Simulation summary

| Crystal | Space group | System | Functional | Remark | Result |
|---|---|---|---|---|---|
| Si | Fd-3m, #227 | Pb substituting for Si at the 30° Shockley partial, Burgers vector 1/6⟨112⟩, line along ⟨110⟩, glide plane (111), core structure: glide set, with its core atoms paired along the line, one defect per 15.4 Å of line | HSE06 on r2SCAN geometries | the same calculation in r2SCAN missed its lab check | defect–dislocation interaction energy, attraction counted as positive, Fermi energy 0.16 eV above the valence band edge 0.41 eV; defect–dislocation interaction energy, attraction counted as positive, Fermi energy 1.11 eV above the valence band edge 0.41 eV |
| GaN | P63mc, #186 | Al substituting for Ga at a c-type threading screw dislocation (TSD), screw dislocation, b = [0001], line parallel to b, lowest-energy core configuration found, 1 defect per 10.4 Å of dislocation length | HSE06 on r2SCAN geometries | the same calculation in r2SCAN missed its lab check in Si | defect–dislocation interaction energy, attraction counted as positive, Fermi energy 1.36 eV above the valence band edge 0.09 eV; defect–dislocation interaction energy, attraction counted as positive, Fermi energy 3.07 eV above the valence band edge 0.09 eV |
| GaAs | F-43m, #216 | substitutional Mg on the Ga site at the As-core 30° Shockley partial, Burgers vector 1/6⟨112⟩, line along ⟨110⟩, glide plane (111), core structure: glide set, with its core atoms paired along the line, one defect per 16.0 Å of line | HSE06 on r2SCAN geometries | the same calculation in r2SCAN missed its lab check in Si; includes the potential of a charged line, which depends on the cell | defect–dislocation interaction energy, attraction counted as positive, Fermi energy 0.12 eV above the valence band edge 0.58 eV; defect–dislocation interaction energy, attraction counted as positive, Fermi energy 0.93 eV above the valence band edge 0.58 eV |
| Mo | Im-3m, #229 | substitutional Al (Mo site) at the mixed-character 1/2⟨111⟩ dislocation with 71° between line and Burgers vector, b = 1/2⟨111⟩, line direction ⟨111⟩, slip plane (110), defect spacing of 8.1 Å along the line | GGA-PBEsol | the same calculation in r2SCAN missed its lab check in other metals | dislocation binding energy Eb (Eb > 0 means attraction) 0.41 eV |
| SiC | P63mc, #186 | V_Si in the C core of the 90° basal-plane Shockley partial dislocation, 4H polytype, Burgers vector 1/3⟨1-100⟩, line along ⟨11-20⟩, glide plane (0001), core structure: glide set, with the double-period reconstruction, one defect per 12.3 Å of line | HSE06 on r2SCAN geometries | the same calculation in r2SCAN missed its lab check in Si; a neighbour fills the vacancy at the core or in the bulk | defect–dislocation interaction energy, attraction counted as positive, Fermi energy 0.49 eV above the valence band edge 2.37 eV; defect–dislocation interaction energy, attraction counted as positive, Fermi energy 2.91 eV above the valence band edge 2.75 eV |
| Ta | Im-3m | W on Ta's site at the 1/2⟨111⟩ screw dislocation, Burgers vector 1/2⟨111⟩, line along ⟨111⟩, one defect per 8.5 Å of line | GGA-PBEsol | the same calculation in r2SCAN missed its lab check; only the best place tried, as it's hardly bound or is repelled | dislocation binding energy Eb (Eb > 0 means attraction) -0.01 eV |
| Cu | Fm-3m | interstitial C at the 1/2⟨110⟩ 60° dislocation, Burgers vector 1/2⟨110⟩, line along ⟨110⟩, glide plane (111), one defect per 7.6 Å of line | GGA-PBEsol | the same calculation in r2SCAN missed its lab check | dislocation binding energy Eb (Eb > 0 means attraction) 0.43 eV |